Computed values

tetragonal (P42/nmc) ZrO₂ co-doped with 12.5 at.% Sc and 6.25 at.% W (cation basis), relaxed lattice parameters and positions (zero stress), one Zr₂₆Sc₄W₂O₆₄ SQS, no configurational averaging | r2SCAN+rVV10 | average dynamical charge of Sc, Born (transverse): 4.05 e | average dynamical charge of Zr, Born (transverse): 5.46 e | average dynamical charge of W, Born (transverse): 6.80 e | average dynamical charge of O, Born (transverse): -2.68 e